[DD-PBE0 on HSE06 geometries] AlN, point defect Co_Al, charge +1, spin 5/2, about C3v symmetry, nucleus: N with 4 Al at 1.89 Å, 4.74 Å from the atom with the most spin, mean of 9 alike: isotropic ¹⁴N hyperfine coupling a = 0.28 MHz, axial ¹⁴N hyperfine coupling b (A∥ = a + 2b) = 0.20 MHz, quadrupole coupling eQVzz/h of ¹⁴N = 0.12 MHz, net spin on the atom (in its Voronoi cell) = 0.013 electrons